Crystal & Symmetry & Theory & Magnetic anisotropy constant [MJ/m³] & Magnetic anisotropy energy [meV per magnetic atom] \\
\hline
PtRuO$_4$ & I4$_1$md & r2SCAN with spin–orbit coupling & 2.84 & 1.1 \\